Calculated properties

With HSE06, we obtain for a (110) slab of V2WRh (space group P4/mmm) (8.6 Å thick film) (remark: doubtful: it includes the strain energy of another functional's geometry) a surface energy of 2.68 J/m2.